DFT results

subsurface P_i in PtSi(011) (Si termination), axes b < a < c, 1.3 P atoms/nm², most stable site 2.37 to 4.73 Å deep by RPBE on rescaled rev-vdW-DF2 geometries (remark: the same calculation in rev-vdW-DF2 missed its lab check on pure metals; metastable, as a structure with a displaced host atom lies lower) -> incorporation energy of P with μ_P = E(PH3) − 3/2 E(H2) (gas-phase molecules, negative when exothermic) 3.17 eV, ΔE vs. P(ads) 3.15 eV
4H-SiC, substitutional beryllium impurity at the silicon site next to a substitutional beryllium impurity at the silicon site, in its lowest form at each charge by DFT-HSE06 (remark: not checked against measurements) -> minimum principal component of the elastic dipole tensor, charge state -1, Fermi level at the valence band maximum (positive for expansion) -5.4 eV, median eigenvalue of P_ij for q = -1 and E_F = E_v (positive = lattice expansion) -1.3 eV, largest principal value of the elastic dipole tensor in charge state -1 with the Fermi level at the VBM (positive for lattice expansion) 5.6 eV
hydroxylated m-HfO2(-111) surface (OH coverage: 2.3 nm⁻² terminal, 2.3 nm⁻² bridging), band of the rock of CH2 bonded to two C (mixed with the rock of CH3 bonded to C; one mode per cell) at the reacting site after the step O-H* + Ru(EtCp)(dmpd) → O-Ru(EtCp)* + Hdmpd (dmpd = 2,4-dimethylpentadienyl), 1.3 nm² cell by r2SCAN+rVV10 (remark: the product may have lower forms) -> band composition (share of the assigned motion) 48 %
free-standing HfO2 slab (parent phase: polar orthorhombic Pca21, orientation: (111), cation layers: 6), polar axis c, with 1 × (OH⁻ added on the positive face and H⁺ added on the negative face), doped with 2 Gd for Hf and 1 O vacancy per 45 Å² cell, dopants in the outermost cation layer at the polarization's positive face by r2SCAN on r2SCAN+rVV10 geometries (remark: not checked against measurements; includes a lasting rearrangement of the host) -> E_sol vs. Gd2O3 (bixbyite, consumed) and HfO2 (monoclinic, released) -0.974 eV per Gd
zincblende GaAs, substitutional titanium impurity at the gallium site, charge -1, spin 1, about Td symmetry, nucleus: Ti with 4 As at 2.54 Å, part of the defect and with the most spin by DFT-HSE06 (remark: transition-metal guests' couplings missed their lab check; much of the isotropic part may be the PAW potential's error; the orbital term is left out, and may be large) -> A_iso(⁴⁷Ti) 22.9 MHz
Hf interfacial diffusion along the coincidence boundary between Cu(111) and 3C-SiC(111) terminated by Si, matched at 13:9 surface cells, rotated by 13.9°, SiC strained by -1.4% and -1.4% by DFT-r2SCAN (remark: this method missed its lab check; an idealized interface) -> Hf_Cu–V_Cu pair migration barrier along [-101] 1.32 eV, Hf_Cu–V_Cu pair migration barrier along [1-21] 1.32 eV
the reaction SiI3* → SiI2* + I* on Si-terminated Mo5Si3(110) by harmonic transition-state theory on RPBE//rev-vdW-DF2 (remark: the barrier may be too low, as DFT didn't follow the whole path; the saddle is mainly another motion than the bond's breaking) -> log10 k_f(200 °C) in s⁻¹ 12.1, log10 k_f(300 °C) in s⁻¹ 12.2, log10 k_f(400 °C) in s⁻¹ 12.3, log10(k_rev/s⁻¹) at 300 °C, per site at unit coverages 0.9
aqueous Sn(OH)3-OSn(OH)3 + HF2⁻ reaction (Sn–O cleavage, SnO2 cluster model), no further explicit waters, etchant at 1 mol/L, a path on which the metal first binds the new group by r2SCAN-D4/SMD//B3LYP-D4 (remark: this method missed its lab check; includes the metal's uptake of water; the metal may hold too few waters; with so few waters the separated reactants lie too high, so the etchant seems too reactive; forms with a further bridge, which can be much lower, were left out) -> ΔG(INT1) at 25 °C relative to separated reactants (scissile bond intact, incoming non-water ligand coordinated to the metal) -69.4 kJ/mol, free energy of the second transition state (formation of the Sn–F bond) relative to the isolated reactants at 25 °C -35.7 kJ/mol, ΔG(IM2) relative to isolated reactants (bond unbroken, new metal-bound group other than H₂O, T = 25 °C) -101.9 kJ/mol, free energy of the third activated complex (H transfer) relative to the sum of the individual reactant free energies at 25 °C -60.0 kJ/mol